Computed values

With BEEF-vdW on rev-vdW-DF2 geometries, we obtain for an ordered monolayer of the alkyne C6H10 (R-C≡CH → RCC* + ½ H2, R = butyl) on bare Ru(0001) substrate (1-molecule cell, 3.97 molecules/nm²) (remark: this kind of calculation missed its lab check; such changes were mostly too negative) a coating-induced work function change of -1.12 eV. With PBE0-D3(BJ)//ωB97X-D3(BJ), we obtain for the gas-phase dissociative electron attachment e⁻ + ZrCl2(OMe) → ZrCl(OMe) + Cl⁻ (remark: not checked against measurements; a ground state's spin is unsure) a thermochemical threshold E_th(0 K) of 1.80 eV. Calculations on the gas-phase reaction RuO2 → RuO + O with PBE0-D3(BJ) (remark: not checked against measurements; spin-orbit coupling is treated only roughly) yield a bond strength as the dissociation enthalpy at T = 298 K of 489.6 kJ mol⁻¹ and a reaction entropy change at 298 K, 1 bar of 133 J/(mol K). Calculations on Sb on Al's site in Al7BN8 in Cm (an ordered alloy, on the 4b site with 4 N neighbours at a mean 1.90 Å) with r2SCAN with HSE06 band edges (remark: a charge may not be stable) yield a 0–0 transition energy for hole capture starting from charge state +1 of 2.76 eV, a relaxation energy E_rel (hole capture, initial charge +1) of 1.20 eV, a ⟨ħω⟩ (h⁺ capture, initial q = +1) of 67 meV, a S (Huang–Rhys, lower bound) for h⁺ capture at q = +1 of 17.8, a classical NMP hole-capture barrier (initial charge state +1) of 0.51 eV and an emission bandwidth at 300 K for hole capture by a center of charge +1 of 0.72 eV. Calculations on a Si dangling bond (backed by three Si, a centre of the Pb family) near the interface of SiO2 layer on Si(111) (0.8 Å from interface 2 on the Si side) with hybrid DFT (HSE06) (remark: one site in one model) yield a total spin magnetization in charge state +1 of 0.00 Bohr magnetons, a shortest bond distance from the Si atom, to a neighboring Si, charge state +1 of 2.312 Å and an IAO-based partial atomic charge on Si at total charge +1 of 0.27 e. Calculations on an isolated pair of neutral Mn and Y atoms (lowest electronic state found, classical scattering by the repulsive part of the potential, Mn striking Y at rest, by laboratory energy) with scalar-relativistic r2SCAN (remark: not checked against measurements) yield a cross-section for nuclear stopping at an energy of 162 eV of 277 eV Å², a cross-section for nuclear stopping at an energy of 485 eV of 539 eV Å², a cross-section for nuclear stopping at an energy of 1618 eV of 1010 eV Å² and a cross-section for nuclear stopping at an energy of 4854 eV of 1550 eV Å². With ωB97M-V/C-PCM//B3LYP-D4 with no outer waters, we obtain for the reaction [Fe(H2O)6]²⁺ + C6H4O2²⁻ ⇌ [Fe(C6H4O2)(H2O)4] + 2 H2O in aqueous solution (ligand, in any protonation state: catecholate) (remark: the same calculation in ωB97M-V/SMD missed its lab check) a log₁₀ K_bind (25 °C) of 32.6. Calculations on a Ga atom (bonded to 4 O; 3.92 Å from the defect) at an O vacancy holding one H (charge +1; as H on metal; the missing O was bonded to 4 Ga; nearest metals Ga at 1.8 Å, Ga at 2.1 Å, Ga at 2.2 Å, Ga at 2.3 Å and Ga at 3.4 Å) in amorphous Ga2O3 with DFT (r2SCAN) (remark: such values missed their lab check; a learned potential made the glass) yield a ⁷¹Ga quadrupole coupling constant (C_Q) of 11.2 MHz and a quadrupolar asymmetry parameter η_Q of 0.24. Calculations on an oxygen divacancy in Si2N2O in Cmc2_1 (charge -2, atom: O with 2 Si at 1.63 Å, 3.4 Å from the defect) with DFT (r2SCAN) (remark: the vacancy's electrons may be shared out unevenly) yield a QTAIM atomic charge of O in the ground state of -1.64 e and a shift in the QTAIM atomic charge of O from its value in the defect-free crystal of 0.00 e. Calculations on the aqueous cleavage of the Si-Si bond of SiH(SiH3)2-SiH3 (a cluster model of silicon) by H2F3⁻ (3 further explicit waters, etchant at 1 mol/L, associative path) with B3LYP-D4/C-PCM (remark: this method missed its lab check) yield a rise in G at 25 °C evaluated between the same two points as the ωB97M-V barrier of 132.6 kJ mol⁻¹. With r2SCAN + Boltzmann transport with a constant relaxation time, we obtain for AlTi4N3 MAX phase (r2SCAN lattice parameters and atomic positions) (remark: this method missed its lab check on Hall coefficients for a constant mean free path; a component's sign depends on the scattering that is assumed) an ordinary Hall coefficient for B ∥ a and ω_cτ ≪ 1 at 295 K (R_H < 0 for electrons) of -21.6 ×10⁻¹⁰ m³/C, an ordinary part of the weak-field Hall coefficient at 295 K for H//c (R_H < 0 if electron-like) of -33.9 ×10⁻¹⁰ m³/C and an ordinary Hall effect (OHE) coefficient averaged over orientations at 295 K (weak field, negative for electrons) of -25.7 ×10⁻¹⁰ m³/C. Calculations on Pca2₁ HfO2 with 18.8% Y on cation sites, compensated by vacancies on 4.69% of O sites (at zero stress, single quasirandom Hf26Y6O61 supercell without domain walls, tensor axes: 1 long axis, 3 along P (P = 0 in fluorite)) with hybrid DFT (HSE06) (remark: not checked against measurements; the polar phase is strongly distorted) yield a piezoelectric stress coefficient e33 of -0.02 C/m², a piezoelectric stress coefficient e31 of 0.30 C/m², a piezoelectric stress coefficient e32 of -0.07 C/m², a piezoelectric stress coefficient e15 of 0.22 C/m² and a piezoelectric stress coefficient e24 of 0.59 C/m². Calculations on an O atom (bonded to 1 Ga and 2 Zn; 3.44 Å from the defect) at an O vacancy holding two H (charge +2; as one H on metal and a hydroxyl; the missing O was bonded to 2 In and 1 Ga; nearest metals Ga at 1.9 Å, In at 2.0 Å, In at 2.3 Å, Ga at 3.3 Å and Zn at 3.6 Å) in melt-quenched amorphous InGaZnO4 (quench rate 3 K/ps) with LAK on r2SCAN geometries (remark: such values missed their lab check; a learned potential made the glass) yield a C_Q(¹⁷O) of -3.44 MHz. With rev-vdW-DF2, we obtain for OH on CH3C/Rh(111) at a precoverage of 6.0 CH3C/nm² (periodic surface cell of 1.01 square nanometres) a Bader charge on the adsorbate (net) of -0.46 e, a ΔΦ_ads of -0.01 eV and a highest harmonic vibrational frequency of the adsorbate of 3535 1/cm. Calculations on a layer of CO adsorbed on the silicon-terminated (210) face of HfSi (indexed with b < c < a) (periodic surface cell of 1.07 square nanometres) with rev-vdW-DF2 (remark: not checked against measurements) yield a mean adsorption energy per adsorbate at 0.9 per nm² (negative values mean binding) of -1.44 eV, a mean adsorption energy per adsorbate at 3.7 per nm² (negative values mean binding) of -1.39 eV, a mean adsorption energy per adsorbate at 5.6 per nm² (negative values mean binding) of -1.34 eV, a mean adsorption energy per adsorbate at 7.5 per nm² (negative values mean binding) of -1.31 eV, a mean adsorption energy per adsorbate at 9.4 per nm² (negative values mean binding) of -1.21 eV and a mean adsorption energy per adsorbate at 11.2 per nm² (negative values mean binding) of -1.06 eV. With DFT (r2SCAN), we obtain for oxygen vacancy in amorphous indium–gallium–zinc oxide (In:Ga:Zn atomic ratio 10:1:1) (177-atom supercell, sample 6) (remark: a learned potential made the glass; not checked against measurements; the RPA puts such levels lower in energy; corrected for the glass's own relaxation; the neutral vacancy may ionise in a larger cell) a trap depth below E_C of the (+2/0) level, with the energetically preferred site taken for each charge of -0.67 eV. Calculations on interstitial O at the Σ3 (111)[1-10] STGB in CsCl-structured NiAl (areal solute density 1.76 atoms/nm²) with DFT-PBEsol (remark: not checked against measurements) yield an E_seg at the most stable site vs. the same site type in bulk NiAl (negative if bound) of -1.32 eV. Calculations on the reaction chd* → cyclo[CH2CHCHCHCHCH]* + H* on Al-terminated Al3Ti(110) (chd: 1,3-cyclohexadiene) with rev-vdW-DF2 (remark: this method missed its lab check) yield an activation energy (E_a) relative to the adsorbed reactant state of 0.88 eV and a transition-state energy referenced to the vapour-phase reactant of 0.09 eV. Calculations on gaseous TeEtF (name: ethylfluorotellurium) with ωB97X-D3(BJ) yield a Hirshfeld charge on Te of 0.24 e, an ethyl ligand charge (Hirshfeld) of -0.01 e and a Hirshfeld charge on F of -0.23 e. Calculations on gaseous Co(PF3)3 (name: tris(trifluorophosphine)cobalt) with ωB97M-V//ωB97X-D3(BJ) yield a cation energy change on optimisation from the neutral molecule's geometry of -1.09 eV and an anion energy change on optimisation from the neutral molecule's geometry of -0.80 eV. Calculations on an O atom (bonded to 2 In and 1 Ga; 3.60 Å from the defect) at an O vacancy holding one H (charge -1; as H on metal; the missing O was bonded to 1 In, 1 Ga and 2 Zn; nearest metals Zn at 1.6 Å, In at 2.0 Å, In at 2.2 Å, Zn at 2.3 Å and Ga at 3.0 Å) in amorphous oxide with a metal composition of In:Ga:Zn = 4:2:3 with HSE06 on r2SCAN geometries (remark: such values missed their lab check; a learned potential made the glass; it may ionize in a larger cell; metals trap two of the electrons, and in HSE06 such forms are almost never as stable as charge +1; the sign means little, as η is near 1) yield a C_Q(¹⁷O) of 5.29 MHz. Calculations on the reaction Si-N + NH3 → Si-NH2 + H-N of one molecule with one Si-N bond in amorphous Si3N4 (at the bond with the lowest transition state found) with PBE0-D3(BJ) on r2SCAN+rVV10 geometries (remark: barely checked against measurements; a learned potential made the glass; probably about 0.2 eV too low, to judge by coupled cluster on molecules; the attacked bond doesn't fully break) yield an activation energy E_a from the lowest-energy pre-reaction state at the bond of 1.32 eV. Calculations on a vacant O site near the interface of SiO2 on the (001) surface of Si0.75Ge0.25 strained to Si (2.1 Å from interface 2 in a-SiO2, coordinated by 2 Si) with DFT (r2SCAN) (remark: one site in one model; shallow levels aren't counted) yield a lowest-energy charge state over the entire Si0.75Ge0.25 bandgap of 0.00 e. Calculations on the (32-52) TB in hcp-Hf with LAK + Landauer transport (remark: the same calculation in r2SCAN missed its lab check; a lower structure may exist; may depend on the cell's size) yield a specific resistance of 2.66 fΩ m², a mean probability of electron backscattering at the interface of 57.5 % and a ballistic Landauer conductance per unit area of 0.2163 ×10¹⁵ S/m². Calculations on TaH3Cp adsorbed on Si-terminated TaSi2(10-12) with optB88-vdW//rev-vdW-DF2 (remark: the same calculation in rev-vdW-DF2 missed its lab check; the surface itself rearranges) yield an E_f [reference phases: Ta(s), CH4(g), H2(g)] of 3.29 eV. With hybrid DFT (HSE06), we obtain for a germanium dopant on a nitrogen site in 2H-AlN (net spin moment: 1 μB for charge +4, 2 μB for charge +3) (remark: one charge is never the lowest (negative U); an unsure charge correction; such values missed their lab check) a relaxation energy in charge state +4, from the equilibrium geometry of charge state +3 of 0.95 eV, an electron–phonon coupling strength (Huang–Rhys factor) in charge state +4, from the geometry of charge state +3 of 36, an effective phonon frequency ħΩ for charge state +4 in the +4/+3 configuration coordinate diagram of 22 meV, a relaxation energy in charge state +3, from the equilibrium geometry of charge state +4 of 1.84 eV, an electron–phonon coupling strength (Huang–Rhys factor) in charge state +3, from the geometry of charge state +4 of 69 and an effective phonon frequency ħΩ for charge state +3 in the +4/+3 configuration coordinate diagram of 24 meV. With r2SCAN+rVV10, we obtain for Ti-doped polar orthorhombic Hf0.5Zr0.5O2 (Pca2₁) with Ti on 6.25% of cation sites ((001) film, -2% biaxial strain, Hf15Zr15Ti2O64 SQS cell, homogeneous polarization switching via Pbcm with O crossing the cation planes) a volume per cation at the transition state of 32.08 Å3 and a calculated band gap E_g (at the transition state) of 3.45 eV. With r2SCAN+rVV10, we obtain for a free-standing (100) film of 4 cation layers cut from polar orthorhombic (Pca21) ZrO2 (polar axis c, in-plane lattice relaxed, with areas as cut, bare) (remark: not checked against measurements; the k-mesh can miss a band edge) an ionisation energy I measured to the upper of the slab's two vacuum levels of 7.43 eV, a depth of the valence band maximum below the lower of the two surface vacuum levels of 7.05 eV, an electron affinity of the surface with the higher vacuum level of 4.04 eV, an electron affinity of the surface with the lower vacuum level of 3.65 eV and a calculated band gap E_g (counting any surface states) of 3.40 eV. Calculations on CrB-type CaSi with hybrid DFT (HSE06) (remark: not checked against measurements) yield a combined area of the spin-up and spin-down Fermi surfaces of 9.30 Å⁻², a Fermi velocity averaged over the Fermi surface of 5.35 ×10⁵ m/s and a Fermi-level DOS per atom of 0.290 states/(eV atom). With DFT (r2SCAN), we obtain for an O atom (bonded to 3 In; 3.55 Å from the defect) at interstitial H (charge +1; as a hydroxyl; nearest metals In at 2.6 Å, In at 2.7 Å, In at 2.8 Å, In at 2.9 Å and In at 3.1 Å) in amorphous form of In2O3 (remark: such values missed their lab check; a learned potential made the glass) a C_Q(¹⁷O) of 5.47 MHz and a quadrupolar asymmetry parameter η_Q of 0.41. With rev-vdW-DF2, we obtain for the reaction MoCl5* → MoCl4* + Cl* on Mo(110) precovered with 23.2 B per nm² (1.12 nm² cell) (remark: this method missed its lab check on clean surfaces' barriers; the saddle is mainly another motion than the bond's breaking; further bonds break past the saddle) an activation energy (E_a) relative to the adsorbed reactant state of 0.21 eV and a transition-state energy referenced to the vapour-phase reactant of -1.10 eV. Calculations on a Ga atom (bonded to 4 O; 3.37 Å from the defect) at an O vacancy holding one H (charge -1; as H on metal; the missing O was bonded to 1 In, 2 Ga and 1 Zn; nearest metals Zn at 1.5 Å, Ga at 1.8 Å, Ga at 2.1 Å, Zn at 2.6 Å and In at 3.6 Å) in amorphous oxide with a metal composition of In:Ga:Zn = 2:3:1 with DFT (r2SCAN) (remark: not checked against measurements; a learned potential made the glass; metals trap two of the electrons, and in HSE06 such forms are almost never as stable as charge +1; without the cell's charged background, about 0.2 eV higher per unit of positive charge; with the core hole its sign may differ) yield a Ga 1s binding energy shift in the initial-state approximation, relative to the Ga mean in the pristine film of -0.26 eV and a Ga 1s binding energy shift in the initial-state approximation, relative to the same atom without the defect of 0.04 eV.